{"formula": "Cu2In2Te3I2", "sg": "C2", "xc": "r²SCAN+rVV10", "shear modulus [GPa]": 15, "Young's modulus [GPa]": 38}
{"formula": "CsRb2Hf3Ge3TaO16", "sg": "Cm", "case": "(001) slab", "xc": "DFT (r2SCAN)", "remark": "may be polar", "surface energy [J/m²]": 1.0}